{"compound": "low-cristobalite SiO2(101) (single-silanol coverage: 4.9 nm⁻²)", "system": "band of the bend of OH bonded to Hf and Si (one mode per cell) at the reacting site after the step O-HfCl3* + H2S → O-HfCl2(SH)* + HCl (earlier: HfCl4 binds at O-H and loses Cl as HCl), 1.6 nm² supercell", "method": "r2SCAN+rVV10", "remark": "such values missed their lab check in r2SCAN+rVV10; the product may have lower forms", "harmonic frequency [1/cm]": 1101}
{"compound": "β-phase Si3N4(0001) covered by 6.0 OH and 6.0 NH per nm²", "system": "reaction O-H* + HfI4 → O-HfI3* + HI, supercell area 1.50 nm², p_gas = 10 Pa", "method": "transition-state theory on ωB97M-V//r2SCAN+rVV10", "remark": "not checked against measurements; the slab has a lower form", "Arrhenius activation energy for product desorption into the gas phase at 250 °C [eV]": 0.36, "log10 of the desorption rate constant of the gaseous product in s⁻¹ at 250 °C": 11.2}
{"compound": "gas-phase reaction [SrEt2]2 → 2 SrEt2", "method": "a collision-limit estimate on ωB97M-V//PBE0-D3(BJ)", "remark": "not checked against measurements", "maximum possible log10 k∞ at 200 °C, k∞ in s⁻¹": -7.6, "maximum possible log10 k∞ at 300 °C, k∞ in s⁻¹": -3.1, "maximum possible log10 k∞ at 400 °C, k∞ in s⁻¹": 0.1}
{"compound": "hexagonal Al0.75Sc0.25N (layered, basal planes fixed flat) with 6.25% Be cation-site occupancy and a compensating N-site vacancy fraction of 2.08%", "system": "unstressed, disorder represented by a single Al33Sc12Be3N47 quasirandom cell", "method": "DFT (LDA)", "remark": "the same calculation in HSE06 missed its lab check", "calculated band gap (counting any defect levels) [eV]": 1.13}